PBEsol ΔSCF on r²SCAN+rVV10 geometries predicts that a C atom (in a molecule with no bond to the surface; bonded to N and 3 C; one of 2 alike) of intact adsorbed SiH2(NHtBu)2 on OH-terminated amorphous SiO2 (4.1 OH nm⁻²) (adsorbed at an areal density of 0.69/nm²) (remark: not checked against measurements; one small patch, and a learned potential made the glass; the surface is metastable, as it has a lower form) has a core-level C 1s binding-energy shift (relative to C bonded to N and 3 C in gaseous SiH2(NHtBu)2) of -0.38 eV.